Calculations on the (101̄0) CrRh₅ surface (space group P6̄2m) (12.0 Å film) with HSE12s yield a work function of 4.1 eV.

Calculations on Ti5Cr3N8 (space group P4mm) with DFT (LDA) (remark: doubtful: it includes the strain energy of another functional's geometry) yield a formation energy of -1.6 eV/atom.

With DFT-PBEsol, we obtain for substitutional Cl on the Se site (site 2 of 3) in AsSe₅Y₆ (space group C2/m) (1 in 15) a density of states within about 0.4 eV of the Fermi level of 0.465 states/eV per atom.

With DFT-r2SCAN, we obtain for Ru3Ge (space group P63/mmc) an elastic constant C44 of 5.85 GPa and a Poisson's ratio (Hill average) of 0.466.

Calculations on substitutional P on the C site in C₂SeSnV₄ (space group P6̄m2) (1 in 8) with DFT-r2SCAN yield a lattice constant a of 3.192 Å, a lattice constant c of 12.00 Å, a mean distance from the doped site to its 6 nearest neighbours of 2.308 Å and a change in volume per atom of 3.027 %.

Calculations on the (10-10) surface of Ca3PdIn3Ge2 (space group P-62m) (12.6 Å film) with DFT-PBEsol yield a surface energy of 1.0 J/m2.

With DFT-PBEsol, we obtain for the (010) LiO surface (space group Pnma) (9.8 Å film) an electron affinity of 3.0 eV.

Calculations on Cd₂SeTe (space group I4̄2d) with SevenNet-l3i5 (machine-learned potential) yield a bulk modulus of 37 GPa.

Calculations on a neutral missing Ba atom (site 2 of 2) in Ba₃Hf₂O₉Zr (space group P3̄m1) (45-atom cell, from the pure elements) with r2SCAN+D3(BJ)-ATM yield a formation energy of 9.8 eV.

With SOGGA, we obtain for the (110) Ni₃Se₄Te₂ surface (space group C2/m) (14.4 Å film) a work function of 5.1 eV.

With DFT-r2SCAN, we obtain for a neutral P-on-Al antisite (site 2 of 3) in In4Al3P7 (space group R3m) (42-atom cell, from the pure elements) a formation energy of 3.2 eV.

With BEEF-vdW, we obtain for substitutional Bi on the Nb site (site 2 of 2) in monoclinic C₅Nb₆ (1 in 18) (remark: doubtful: it includes the strain energy of another functional's geometry) a substitution energy of 6.7 eV.

Calculations on DyGaIn₃Ti₂ (space group Fmm2) with DFT-PBEsol yield a mean distance from In to its 9 nearest neighbours of 2.947 Å.

With DFT-PBEsol, we obtain for substitutional Mo on the Zn site in ilmenite-type O₃SnZn (1 in 8) (remark: doubtful: the moment doesn't fit the electron count, so bands are partly filled on this k-mesh) a net spin moment of the cell of 2.963 μB and a largest spin moment on one atom of 1.784 μB.

Calculations on NiPdSn₈ (space group C222) with PET-OMat-S (machine-learned potential) yield a bulk modulus of 49 GPa.

Calculations on fluorite-type F₂Ra with DFT-PBEsol yield a formation energy of -3.8 eV/atom.

With rev-vdW-DF2, we obtain for Bi2SSeCl2 (space group Cm) a volume of 29 Å³/atom.

With MACE-MPA-0 (machine-learned potential), we obtain for the (110) IrMgSc₂ surface (space group Fm3̄m) (9.4 Å film) a surface energy of 1.1 J/m2.

Calculations on the (112̄0) Hf₂PSe surface (space group R3m) (7.2 Å film) with DFT-PBEsol yield a surface energy of 1.5 J/m2.

With DFT-HSE06, we obtain for the (101̄0) Cu₇Zn₂ surface (space group P6̄2m) (6.0 Å film) a work function of 4.4 eV.

Calculations on NTi₄ (space group Pm3̄m) with PET-MAD-S 1.6 (machine-learned potential) yield a shear modulus (Hill average) of 63.97 GPa, a Young's modulus (Hill average) of 168.9 GPa, an elastic constant C11 of 238.1 GPa, an elastic constant C12 of 116.5 GPa, an elastic constant C44 of 66.16 GPa and a Poisson's ratio (Hill average) of 0.321.

Calculations on Y2Fe2Ga (space group P2/m) with PET-OMat-S (machine-learned potential) yield a shear modulus (Hill average) of 31.83 GPa, a Young's modulus (Hill average) of 84.14 GPa, a Poisson's ratio (Hill average) of 0.322, a longitudinal speed of sound in a polycrystal of 4.454 km/s, a transverse speed of sound in a polycrystal of 2.285 km/s and an elastic Debye temperature of 282.8 K.

With r2SCAN+SOC, we obtain for a neutral missing Ga atom (site 2 of 3) in Ca₄Ga₃Mg (space group P4/mmm) (32-atom cell) a density of states within about 0.4 eV of the Fermi level of 0.474 states/eV per atom.

Calculations on neutral antisite Y on the Ru sublattice in PdRuSi₂Y (space group I4̄m2) (25-atom cell, from the pure elements) with DFT-PBEsol yield a formation energy of 1.7 eV.